## α-cristobalite SiO2(101) with 4.9 single silanols per nm², surface Si atom (bonded to 3 O, and to N of the adsorbate; 1.4 Å below the adsorbate-free surface's top heavy atom) beside the adsorbed product of the step OH* + aniline → NHPh* + H2O, coverage 0.61 per nm²
r2SCAN on r2SCAN+rVV10 geometries results
remark: the product may have lower forms
ground-state Bader charge of Si: 3.20 e
Bader atomic charge q(Si) in the core-hole final state, hole charge counted: 3.41 e

## clean (111) facet of Ir, reaction MoOCl4 → MoOCl3* + Cl*, lateral cell area 1.02 nm², under 10 Pa of gas
transition-state theory on r2SCAN+rVV10 results
remark: this method missed its lab check on sticking probabilities; a lower, reacted state exists; other bonds change too; the adsorbed molecule has a nearly broken bond; the product can fall back, so it assumes a further step that takes 1 s
base-10 logarithm of the per-site net rate in s⁻¹ at 150 °C, assuming no competing reactions: 2.9
base-10 logarithm of the per-site net rate in s⁻¹ at 250 °C, assuming no competing reactions: 2.4
base-10 logarithm of the per-site net rate in s⁻¹ at 350 °C, assuming no competing reactions: 2.1
base-10 logarithm of the per-site net rate in s⁻¹ at 450 °C, assuming no competing reactions: 1.9

## InGaZnO4 (P2/m), vacancy of In next to interstitial H, Ga and Zn ordered in rows, charge -2, on the In site with 6 O at 2.15 to 2.21 Å, atom: In with 6 O at 2.06 to 2.32 Å, 3.2 Å from the defect
r2SCAN ΔSCF results
remark: such values missed their lab check, which had only other elements
ΔEB(In 3d) relative to the same site in the perfect lattice: -0.96 eV
In 3d core-level shift with respect to the site-averaged pristine bulk value: -0.99 eV
initial-state component of the indium 3d XPS chemical shift, referenced to the same crystallographic site in the defect-free host: -0.97 eV
final-state relaxation contribution to the In 3d BE shift from the perfect-lattice value at the same site: 0.01 eV

## Ti(NH3)Br(ads) → Ti(NH3)(ads) + Br(ads) on TiN(100) with mixed N/Ti termination
r2SCAN+rVV10//rev-vdW-DF2 results
remark: this method puts whole depositions too far uphill
ΔE_rxn (species adsorbed separately): 1.28 eV

## monoclinic ZrO2 (P2_1/c, No. 14), As on the Zr site, defect charge -1, concentration 1e20 cm⁻³, carrier-phonon scattering not included
PBEsol (partly with r2SCAN force constants) + T-matrix and Boltzmann transport results
remark: the same calculation in r2SCAN missed its lab check on dopants that give free carriers; the defect's scattering is probably a little low; the host's anharmonic force constants fit less well than usual
mean defect scattering rate of 1.5 THz phonons: 0.77 ns⁻¹
mean defect scattering rate of 2 THz phonons: 2.7 ns⁻¹
mean defect scattering rate of 3 THz phonons: 23 ns⁻¹
mean defect scattering rate of 4 THz phonons: 62 ns⁻¹
mean defect scattering rate of 6 THz phonons: 71 ns⁻¹
mean defect scattering rate of 8 THz phonons: 95 ns⁻¹

## amorphous HfO2 film surface with an areal OH density of 6.7/nm², reaction C3H9OSi* + H2O → C3H10OSi + OH* at a full inhibitor layer of chlorotrimethylsilane (bound by SiMe3Cl + H* → SiC3H9* + HCl; 2.5 per nm²), lateral cell area 1.19 nm², under 10 Pa of gas
transition-state theory on HSE06-D3(BJ)//r2SCAN+rVV10 results
remark: r2SCAN+rVV10 missed its lab check on layers' densities and losses; one patch of a glass that a learned potential made
Ea(from adsorbed state, 250 °C) in the Arrhenius rate law: 0.97 eV
log10(k/s⁻¹) from the adsorbed state at 250 °C: 3.0
log10 of the backward rate constant (s⁻¹) at 250 °C: 8.8
kB T² d ln k_des/dT for the gaseous product at 250 °C: 0.64 eV
base-10 logarithm of the product desorption rate constant in s⁻¹ at 250 °C: 11.0
log10 γ (γ = reaction probability per collision) at 250 °C: -6.0

## Si-I, pair made of a substitutional Zn dopant and a substitutional Sn dopant, charge -1, spin 1/2, about C3v symmetry, nucleus: Sn with 3 Si at 2.53 to 2.54 Å and 1 Zn at 2.66 Å, part of the defect and with the most spin
hybrid DFT (HSE06) results
remark: the isotropic part lacks core polarization
smallest-magnitude ¹¹⁹Sn A-tensor principal component: -1158 MHz
intermediate-magnitude principal value of the ¹¹⁹Sn hyperfine tensor: -1158 MHz
largest-magnitude principal value of the ¹¹⁹Sn hyperfine tensor: -2129 MHz

## Pbcn Hf0.5Zr0.5O2 (100) slab in vacuum (8 cation layers), indexing cell: 4.9 × 5.7 × 5.2 Å, cation order: alternating Hf/Zr planes, adsorbates: none
HSE06 on r2SCAN+rVV10 geometries results
remark: not checked against measurements; the k-mesh can miss a band edge
electron affinity from the bulk CBM, averaged over both surfaces: 2.38 eV

## Al in place of one Mo atom 2.5 Å below the Mo(111) surface
RPBE on rescaled rev-vdW-DF2 geometries results
remark: the same calculation in rev-vdW-DF2 missed its lab check on pure metals
E_sub (Al replacing Mo, solid Al and Mo as references): -0.09 eV
segregation energy E_seg with respect to the same type of site at a depth of 5.2 Å (negative if this site is favoured): 0.01 eV

## reaction Ru(EtCp)(dmpd)* → Ru(cyclo[C(CHCH3)CHCHCHCH])(dmpd)* + H* on Ru(0001) precovered with 0.6 dmpd per nm², 1.59 nm² cell, dmpd: 2,4-dimethylpentadienyl
harmonic transition-state theory on r2SCAN+rVV10//rev-vdW-DF2 results
remark: the same calculation in rev-vdW-DF2 missed its lab check on clean surfaces' barriers; may be too fast, as any rise to the separated fragments isn't counted
200 °C forward rate constant, log10(k/s⁻¹): 10.5
300 °C forward rate constant, log10(k/s⁻¹): 10.9
400 °C forward rate constant, log10(k/s⁻¹): 11.2

## β-Si3N4(0001) (NH2: 6.0 nm⁻², NH: 6.0 nm⁻²), band of the antisymmetric Si-N stretch of NH bonded to two Si (mixed with the bend of NH bonded to two Si; motion of the slab's own bonds; 9 modes per cell), 1.5 nm² per periodic cell
rev-vdW-DF2 results
remark: not checked against measurements
IR intensity per cell with the field normal to the surface: 31 km/mol

## Al2O3(0001) (α phase, clean surface), Hf atom (in Cl2Hf; bonded to 2 Cl, and to 4 O of the surface) of the adsorbed product of the step HfCl3* → HfCl2* + Cl* (earlier: HfCl4 dissociates at its bond to Cl), adsorption density 0.73 nm⁻²
PBEsol ΔSCF on r2SCAN+rVV10 geometries results
remark: not checked against measurements; the product may have lower forms; less sure for a transition metal in a compound
shift in Hf 4f7/2 core ionisation energy relative to hafnium attached to 4 Cl in HfCl4 gas: -1.72 eV

## an isolated pair of neutral Sc and Tl atoms, lowest electronic state found, head-on collision, by centre-of-mass energy
scalar-relativistic PBE0 results
remark: not checked against measurements; lacks spin-orbit coupling, which matters here
internuclear separation at closest approach for E = 1 eV: 2.210 Å
internuclear separation at closest approach for E = 3 eV: 2.039 Å
internuclear separation at closest approach for E = 10 eV: 1.757 Å
internuclear separation at closest approach for E = 30 eV: 1.465 Å
internuclear separation at closest approach for E = 100 eV: 1.147 Å

## anatase (TiO2), pair made of N on the O site and Al on the Ti site, lowest-energy structure taken separately for each charge
hybrid DFT (HSE06) results
remark: the supercell may bias an open shell's anisotropy; not checked against measurements
lowest principal value of the elastic dipole tensor for q = +1, EF = E_VBM (positive = expansive): 3.0 eV
elastic dipole tensor, middle principal component, q = +1, EF at VBM, positive if the defect expands the lattice: 12.9 eV
largest principal value of the elastic dipole tensor in charge state +1 with the Fermi level at the VBM (positive for lattice expansion): 14.5 eV

## gas-phase reaction MoBr4 → MoBr3 + Br
CCSD(T)//PBE0-D3(BJ) results
remark: not checked against measurements
molar enthalpy of reaction at 298 K: 270.9 kJ/mol